Calculated properties

At the PBEsol level, PdAlO2 in #194 (fixed PdGaO2 cell) shows a density of states within about 0.2 eV of the Fermi level of 0.139 states/eV per atom. At the PBEsol level, LuNi2Si2 in #139 (uniaxial strain ε = -1% along [100]) shows a density of states within about 0.2 eV of the Fermi level of 0.622 states/eV per atom, an energy relative to the unstrained cell of 0.839 meV/atom and a uniaxial stress, positive in tension of -1.845 GPa. According to TM, ScHf4Ti in #38 (under biaxial strain of +2.4% in the (100) plane) has a density of states within about 0.2 eV of the Fermi level of 0.739 states/eV per atom, an energy relative to the unstrained cell of 14.48 meV/atom and a mean in-plane stress, positive in tension of 4.641 GPa. According to r²SCAN, Ba2LiAuAs2 in #187 (+2% (10-10) biaxial strain, out-of-plane dimension fixed) has a density of states within about 0.2 eV of the Fermi level of 0.024 states/eV per atom, an energy relative to the unstrained cell of 7.220 meV/atom and a mean in-plane stress, positive in tension of 2.021 GPa. At the rev-vdW-DF2 level, Sr2AgZn in #38 shows a density of states within about 0.2 eV of the Fermi level of 0.651 states/eV per atom, a mean Fermi velocity of 4.359 10⁵ m/s, a shear modulus (Hill average) of 13.14 GPa, a Young's modulus (Hill average) of 34.01 GPa, a Poisson's ratio (Hill average) of 0.294 and a longitudinal speed of sound in a polycrystal of 3.130 km/s. At the r2SCAN+SOC level, LaIn2Ge2 in P-3m1 shows a density of states within about 0.2 eV of the Fermi level of 0.380 states/eV per atom. At the HSE12 level, RuAl7 in Cmmm shows a density of states within about 0.2 eV of the Fermi level of 0.302 states/eV per atom. At the LDA level, MnGaGe in #129 (+0.75% shear, axes [110] and [001]) shows a density of states within about 0.2 eV of the Fermi level of 0.646 states/eV per atom, a spin polarisation near the Fermi level of -15.95 %, a largest spin moment on one atom of 2.165 μB, an energy relative to the unstrained cell of 0.184 meV/atom and a shear stress of 0.590 GPa. Measurements on unstrained MnGaGe (Cu2Sb type, P4/nmm) find an ordered moment of 1.66 μB (for Mn, M(I) site). According to PBEsol, KMnTe2 in I-4m2 has a density of states within about 0.2 eV of the Fermi level of 0.406 states/eV per atom, a mean Fermi velocity of 3.984 10⁵ m/s, a spin polarisation near the Fermi level of 99.85 % and a largest spin moment on one atom of 3.809 μB. According to PBEsol, Zr2GaP in #63 has a density of states within about 0.2 eV of the Fermi level of 0.418 states/eV per atom. According to WC, ZrTiZn in #129 (fixed ZrTiCu cell) has a density of states within about 0.2 eV of the Fermi level of 1.112 states/eV per atom. According to LDA, Na4PdPtH4 in Cmmm has a density of states within about 0.2 eV of the Fermi level of 0.072 states/eV per atom.